Simulation summary

transition-state theory with Eckart tunneling on ωB97M-V//ωB97X-D3(BJ) predicts that the gas-phase protolysis NbCl5 + CH3CH2OH → Nb(CH3CH2O)Cl4 + HCl (remark: this method missed its lab check on rates; overstated, as the saddle lies below the reactants) has a log₁₀ of the second-order rate constant (cm³ molecule⁻¹ s⁻¹) in the infinite-pressure limit at 100 °C of -13.7, a log₁₀ of the second-order rate constant (cm³ molecule⁻¹ s⁻¹) in the infinite-pressure limit at 200 °C of -13.9, a log₁₀ of the second-order rate constant (cm³ molecule⁻¹ s⁻¹) in the infinite-pressure limit at 300 °C of -13.9 and a log₁₀ of the second-order rate constant (cm³ molecule⁻¹ s⁻¹) in the infinite-pressure limit at 400 °C of -14.0.

transition-state theory with Eckart tunneling on PW6B95-D3(BJ)//ωB97X-D3(BJ) gives the gas-phase protolysis TaH3Cp2 + CH3OH → TaH3(CH3O)Cp + CpH (remark: the same calculation in ωB97M-V missed its lab check on rates) a log₁₀ of the second-order rate constant (cm³ molecule⁻¹ s⁻¹) in the infinite-pressure limit at 100 °C of -33.8, a log₁₀ of the second-order rate constant (cm³ molecule⁻¹ s⁻¹) in the infinite-pressure limit at 200 °C of -29.6, a log₁₀ of the second-order rate constant (cm³ molecule⁻¹ s⁻¹) in the infinite-pressure limit at 300 °C of -26.8 and a log₁₀ of the second-order rate constant (cm³ molecule⁻¹ s⁻¹) in the infinite-pressure limit at 400 °C of -24.8.

transition-state theory with Eckart tunneling on CCSD(T)//ωB97X-D3(BJ) gives the gas-phase ligand-exchange reaction TiF4 + BBr3 → TiBrF3 + BBr2F (remark: not checked against measurements; its basis overbinds saddles with such heavy atoms, so the barrier is probably too low) a log₁₀ of the second-order rate constant (cm³ molecule⁻¹ s⁻¹) in the infinite-pressure limit at 100 °C of -15.8, a log₁₀ of the second-order rate constant (cm³ molecule⁻¹ s⁻¹) in the infinite-pressure limit at 200 °C of -15.4, a log₁₀ of the second-order rate constant (cm³ molecule⁻¹ s⁻¹) in the infinite-pressure limit at 300 °C of -15.1 and a log₁₀ of the second-order rate constant (cm³ molecule⁻¹ s⁻¹) in the infinite-pressure limit at 400 °C of -14.8.

transition-state theory with Eckart tunneling on ωB97M-V//ωB97X-D3(BJ) gives the formation of W(OH)(SH)Cl4 from WOCl4 and H2S via gas-phase addition (remark: not checked against measurements; may be far slower at low pressure) a log₁₀ of the second-order rate constant (cm³ molecule⁻¹ s⁻¹) in the infinite-pressure limit at 100 °C of -29.8, a log₁₀ of the second-order rate constant (cm³ molecule⁻¹ s⁻¹) in the infinite-pressure limit at 200 °C of -26.4, a log₁₀ of the second-order rate constant (cm³ molecule⁻¹ s⁻¹) in the infinite-pressure limit at 300 °C of -24.2 and a log₁₀ of the second-order rate constant (cm³ molecule⁻¹ s⁻¹) in the infinite-pressure limit at 400 °C of -22.5.

transition-state theory with Eckart tunneling on PBE0-D3(BJ)//ωB97X-D3(BJ) gives the gas-phase conversion of Ta(OH)Br4 to Ta(OH)2Br3 via protonolysis by H2O with release of HBr (remark: the same calculation in ωB97M-V missed its lab check on rates) a log₁₀ of the second-order rate constant (cm³ molecule⁻¹ s⁻¹) in the infinite-pressure limit at 100 °C of -14.6, a log₁₀ of the second-order rate constant (cm³ molecule⁻¹ s⁻¹) in the infinite-pressure limit at 200 °C of -14.4, a log₁₀ of the second-order rate constant (cm³ molecule⁻¹ s⁻¹) in the infinite-pressure limit at 300 °C of -14.2 and a log₁₀ of the second-order rate constant (cm³ molecule⁻¹ s⁻¹) in the infinite-pressure limit at 400 °C of -14.1.

transition-state theory with Eckart tunneling on PW6B95-D3(BJ)//ωB97X-D3(BJ) (ωB97X-V for some structures) gives the gas-phase reaction MoOF4 + Si(OCH3)(OSiH3)3 → Mo(OSi(OSiH3)3)(CH3O)F4 (second reactant: a molecular model of a methoxy group; surface modeled: silica) (remark: not checked against measurements) a log₁₀ of the second-order rate constant (cm³ molecule⁻¹ s⁻¹) in the infinite-pressure limit at 100 °C of -23.9, a log₁₀ of the second-order rate constant (cm³ molecule⁻¹ s⁻¹) in the infinite-pressure limit at 200 °C of -22.4, a log₁₀ of the second-order rate constant (cm³ molecule⁻¹ s⁻¹) in the infinite-pressure limit at 300 °C of -21.4 and a log₁₀ of the second-order rate constant (cm³ molecule⁻¹ s⁻¹) in the infinite-pressure limit at 400 °C of -20.6.

transition-state theory with Eckart tunneling on ωB97M-V//ωB97X-D3(BJ) gives the gas-phase conversion of Sn(CH3O)3Cl to Sn(CH3O)4 via protonolysis by CH3OH with release of HCl (remark: this method missed its lab check on rates) a log₁₀ of the second-order rate constant (cm³ molecule⁻¹ s⁻¹) in the infinite-pressure limit at 100 °C of -20.4, a log₁₀ of the second-order rate constant (cm³ molecule⁻¹ s⁻¹) in the infinite-pressure limit at 200 °C of -19.2, a log₁₀ of the second-order rate constant (cm³ molecule⁻¹ s⁻¹) in the infinite-pressure limit at 300 °C of -18.4 and a log₁₀ of the second-order rate constant (cm³ molecule⁻¹ s⁻¹) in the infinite-pressure limit at 400 °C of -17.7.

transition-state theory with Eckart tunneling on PBE0-D3(BJ)//ωB97X-D3(BJ) gives the formation of OsO2(GeH3O)(OH) from OsO4 and GeH4 via gas-phase addition (remark: not checked against measurements; may be far slower at low pressure) a log₁₀ of the second-order rate constant (cm³ molecule⁻¹ s⁻¹) in the infinite-pressure limit at 100 °C of -19.8, a log₁₀ of the second-order rate constant (cm³ molecule⁻¹ s⁻¹) in the infinite-pressure limit at 200 °C of -18.3, a log₁₀ of the second-order rate constant (cm³ molecule⁻¹ s⁻¹) in the infinite-pressure limit at 300 °C of -17.2 and a log₁₀ of the second-order rate constant (cm³ molecule⁻¹ s⁻¹) in the infinite-pressure limit at 400 °C of -16.4.

transition-state theory with Eckart tunneling on ωB97M-V//ωB97X-D3(BJ) gives the gas-phase reaction of the precursor Rh(hfac)(CO)2 with the co-reactant H2O, giving RhH(hfac)(OH)(CO)2 by oxidative addition (hfac: hexafluoroacetylacetonate) (remark: this method missed its lab check on rates; may be far slower at low pressure) a log₁₀ of the second-order rate constant (cm³ molecule⁻¹ s⁻¹) in the infinite-pressure limit at 100 °C of -38.0, a log₁₀ of the second-order rate constant (cm³ molecule⁻¹ s⁻¹) in the infinite-pressure limit at 200 °C of -32.7, a log₁₀ of the second-order rate constant (cm³ molecule⁻¹ s⁻¹) in the infinite-pressure limit at 300 °C of -29.2 and a log₁₀ of the second-order rate constant (cm³ molecule⁻¹ s⁻¹) in the infinite-pressure limit at 400 °C of -26.7.

transition-state theory with Eckart tunneling on PW6B95-D3(BJ)//ωB97X-D3(BJ) predicts that the gas-phase protolysis Ta(CH3)Cl2I2 + HI → TaCl2I3 + CH4 (remark: the same calculation in ωB97M-V missed its lab check on rates) has a log₁₀ of the second-order rate constant (cm³ molecule⁻¹ s⁻¹) in the infinite-pressure limit at 100 °C of -18.7, a log₁₀ of the second-order rate constant (cm³ molecule⁻¹ s⁻¹) in the infinite-pressure limit at 200 °C of -17.9, a log₁₀ of the second-order rate constant (cm³ molecule⁻¹ s⁻¹) in the infinite-pressure limit at 300 °C of -17.3 and a log₁₀ of the second-order rate constant (cm³ molecule⁻¹ s⁻¹) in the infinite-pressure limit at 400 °C of -16.8.

transition-state theory with Eckart tunneling on r2SCAN-D4//ωB97X-D3(BJ) gives the gas-phase abstraction Mo(PhEt)2 + CH3 → Mo(cyclo[C(CHCH3)CHCHCHCHCH])(PhEt) + CH4 (PhEt: ethylbenzene) (remark: not checked against measurements) a log₁₀ of the second-order rate constant (cm³ molecule⁻¹ s⁻¹) in the infinite-pressure limit at 100 °C of -16.2, a log₁₀ of the second-order rate constant (cm³ molecule⁻¹ s⁻¹) in the infinite-pressure limit at 200 °C of -15.6, a log₁₀ of the second-order rate constant (cm³ molecule⁻¹ s⁻¹) in the infinite-pressure limit at 300 °C of -15.1 and a log₁₀ of the second-order rate constant (cm³ molecule⁻¹ s⁻¹) in the infinite-pressure limit at 400 °C of -14.7.

transition-state theory with Eckart tunneling on r2SCAN-D4//ωB97X-D3(BJ) predicts that the gas-phase ligand-exchange reaction CrO2Cl2 + AlH(CH3)2 → CrH(O)2Cl + Al(CH3)2Cl (remark: not checked against measurements; one step's saddle wasn't found in DFT; overstated, as the saddle lies below the reactants) has a log₁₀ of the second-order rate constant (cm³ molecule⁻¹ s⁻¹) in the infinite-pressure limit at 100 °C of -12.0, a log₁₀ of the second-order rate constant (cm³ molecule⁻¹ s⁻¹) in the infinite-pressure limit at 200 °C of -12.6, a log₁₀ of the second-order rate constant (cm³ molecule⁻¹ s⁻¹) in the infinite-pressure limit at 300 °C of -12.9 and a log₁₀ of the second-order rate constant (cm³ molecule⁻¹ s⁻¹) in the infinite-pressure limit at 400 °C of -13.2.